{"compound": "Ca2Pd6Si", "space_group": "R-3m", "system": "(0001) surface, 15.1 Å film", "method": "HISS", "remark": "doubtful: it includes the strain energy of another functional's geometry", "surface energy [J/m2]": 1.22}
{"compound": "MgIn2Se4", "space_group": "P-42m", "system": "neutral Mg vacancy, 28-atom cell", "method": "DFT (r2SCAN)", "mean outward shift of the defect site's first shell of neighbours [Å]": -0.467, "largest shift of a host atom [Å]": 0.638}
{"compound": "KMg2Cd2As3", "space_group": "R-3m", "system": "(11-20) surface, 8.8 Å film", "method": "SOGGA", "remark": "doubtful: it includes the strain energy of another functional's geometry", "surface energy [J/m2]": 0.52}
{"compound": "RuRh3", "space_group": "P6_3/mmc", "system": "(10-10) surface plane, d_slab = 9.3 Å", "method": "DFT (LDA)", "theoretical band gap [eV]": 0.00}
{"compound": "HfNi2As2", "space_group": "P-3m1", "system": "neutral vacancy on the arsenic sublattice, 30-atom cell, chemical potentials of the pure elements", "method": "DFT-PBEsol", "defect formation energy [eV]": 3.02}
{"compound": "Ti5Ge2Si", "space_group": "Fmmm", "system": "neutral vacancy on the germanium sublattice, 32-atom cell, chemical potentials of the pure elements", "method": "DFT (r2SCAN)", "defect formation energy [eV]": 2.89}
{"compound": "Pt5S2Se6Te2", "space_group": "Cm", "system": "neutral vacancy on the platinum sublattice (next to 4 Se and 2 Te), 30-atom cell, chemical potentials of the pure elements", "method": "OFR2", "remark": "doubtful: it includes the strain energy of another functional's geometry", "defect formation energy [eV]": 2.74}
{"compound": "K2TiBr4I2", "space_group": "C2/m", "system": "(001) surface plane, d_slab = 6.2 Å", "method": "HSE12", "theoretical band gap [eV]": 2.75}
{"compound": "V2Mo2Si7Ge", "space_group": "Cm", "method": "AM05", "remark": "doubtful: it includes the strain energy of another functional's geometry", "energy of mixing from VMoGe4 and VMoSi4 in the Cmme structure [meV/atom]": 7.776}
{"compound": "A15 Mo3Sn", "system": "titanium incorporated on the tin sublattice, 1 in every 8 substituted", "method": "hybrid DFT (HSE06)", "density of states within about 0.4 eV of the Fermi level [states/eV per atom]": 0.454}
{"compound": "Sc3Au2Al2Zn2", "space_group": "Cm", "method": "DFT (r2SCAN)", "volume [Å³/atom]": 18.0}
{"compound": "CdHgSeTe", "space_group": "Pmc21", "system": "(110) surface, 7.7 Å film", "method": "hybrid DFT (HSE06)", "electron affinity [eV]": 4.06}
{"compound": "Mg3Y3Au2Cu", "space_group": "P-62m", "method": "DFT (r2SCAN)", "volume [Å³/atom]": 22.2}
{"compound": "CaSc2Pt3", "space_group": "P4/mmm", "method": "PET-MAD-S 1.6 (machine-learned potential)", "lowest optical phonon at the zone centre (negative if imaginary) [cm⁻¹]": 53.51}
{"compound": "MgSn2", "space_group": "C2/m", "method": "DFT-PBEsol", "volume [Å³/atom]": 24.5}
{"compound": "Mg3CdZn2S6", "space_group": "R3m", "system": "neutral vacancy on the magnesium sublattice (site 2 of 3), 48-atom cell, chemical potentials of the pure elements", "method": "DFT (r2SCAN)", "defect formation energy [eV]": 6.28}